gas-phase dissociative electron attachment e⁻ + CuCp(NMe3) → Cu(NMe3)⁻ (as loosely held pieces) + Cp by B2GP-PLYP-D3(BJ)//ωB97X-D3(BJ) (remark: not checked against measurements) → 0 K thermochemical limit for the reaction 2.82 eV
gas-phase dissociative ionization e⁻ + SiH(NHMe) → Si(NHMe)⁺ + H + 2 e⁻ by ωB97M-V//ωB97X-D3(BJ) (remark: not checked against measurements) → 0 K thermochemical limit for the reaction 9.70 eV
the gas-phase dissociative electron attachment e⁻ + SbMe → Sb + CH3⁻ by r²SCAN-D4//ωB97X-D3(BJ) (remark: not checked against measurements) → 0 K thermochemical limit for the reaction 2.12 eV
electron-induced loss of a singly charged chlorine cation from gas-phase SbOCl leaving neutral SbO and 2 free electrons by ωB97M-V//ωB97X-D3(BJ) (remark: not checked against measurements) → 0 K thermochemical limit for the reaction 16.39 eV
gas-phase dissociative ionization e⁻ + Sc(SiMe3)Cl2 → ScCl2⁺ + SiMe3 + 2 e⁻ by ωB97M-V//ωB97X-D3(BJ) (remark: not checked against measurements) → 0 K thermochemical limit for the reaction 9.44 eV
the gas-phase dissociative ionization e⁻ + SiCl2I → SiClI⁺ + Cl + 2 e⁻ by CCSD(T)//ωB97X-D3(BJ) (remark: not checked against measurements) → 0 K thermochemical limit for the reaction 11.93 eV
NO⁻ formation from Rh(CO)₃(NO) by gas-phase DEA with loss of neutral Rh(CO)₃ by B2GP-PLYP-D3(BJ)//ωB97X-D3(BJ) (remark: not checked against measurements; the double hybrid and the other functionals disagree) → 0 K thermochemical limit for the reaction 2.26 eV
gas-phase dissociative electron attachment e⁻ + ZnMe(OEt) → Zn(OEt)⁻ + CH3 by B2GP-PLYP-D3(BJ)//ωB97X-D3(BJ) (remark: not checked against measurements) → 0 K thermochemical limit for the reaction 1.50 eV
gas-phase dissociative electron attachment e⁻ + BH3(NCMe) → BH2(NCMe) + H⁻, NCMe: acetonitrile by PBE0-D3(BJ)//ωB97X-D3(BJ) (remark: not checked against measurements) → 0 K thermochemical limit for the reaction 2.42 eV
gas-phase dissociative electron attachment e⁻ + Si(NMe2)3(OMe) → Si(NMe2)2(OMe) + NMe2⁻ by r²SCAN-D4//ωB97X-D3(BJ) (remark: not checked against measurements) → 0 K thermochemical limit for the reaction 3.48 eV
gas-phase dissociative electron attachment e⁻ + InMe2(iBu) → InMe2 + iBu⁻ by PBE0-D3(BJ)//ωB97X-D3(BJ) (remark: not checked against measurements) → 0 K thermochemical limit for the reaction 2.52 eV
dissociative electron attachment to gas-phase RuCl₂(CO)₂ yielding Cl⁻ and RuCl(CO)₂ by ωB97M-V//ωB97X-D3(BJ) (remark: not checked against measurements) → 0 K thermochemical limit for the reaction -0.77 eV
dissociative electron attachment to gas-phase HfCl₂Br₂ yielding HfCl₂Br⁻ + Br by PBE0-D3(BJ)//ωB97X-D3(BJ) (remark: not checked against measurements) → 0 K thermochemical limit for the reaction 3.30 eV
gas-phase ion-pair formation e⁻ + Hdmae → (CH3)2NCH2CH2⁺ (rearranged) + OH⁻ + e⁻, parent molecule: 2-dimethylaminoethanol by B2GP-PLYP-D3(BJ)//ωB97X-D3(BJ) (remark: not checked against measurements) → 0 K thermochemical limit for the reaction 6.87 eV
the gas-phase dissociative electron attachment e⁻ + SiEtF3 → SiF3⁻ + C2H5 by B2GP-PLYP-D3(BJ)//ωB97X-D3(BJ) (remark: not checked against measurements) → 0 K thermochemical limit for the reaction 1.78 eV
the gas-phase ion-pair formation e⁻ + GaH(PH3) → GaH⁻ + PH3⁺ + e⁻ by CCSD(T)//ωB97X-D3(BJ) (remark: not checked against measurements) → 0 K thermochemical limit for the reaction 9.88 eV